wurtzite GaN [P63mc], As on N's site next to Fe on Ga's site, charge -1, spin 2, about C1 symmetry / PBEsol on HSE06 geometries / spin population summed over all As atoms: 0.09 electrons / spin population summed over all Fe atoms: 3.25 electrons / spin population summed over all Ga atoms: 0.17 electrons / spin population summed over all N atoms: 0.49 electrons